| Crystal | Space group | Case | Functional | Remark | Result |
|---|---|---|---|---|---|
| TaPd2Cu | I4/mmm | - | rev-vdW-DF2 | - | DOS near EF (about ±0.2 eV) 0.522 states/eV per atom; average Fermi velocity 2.672 10⁵ m/s |
| tin arsenide (SnAs) | - | (110)-cut slab, around 12 angstroms thick, outermost tin swapped out for aluminum | r2SCAN | doubtful | DOS near EF (about ±0.2 eV) 0.366 states/eV per atom |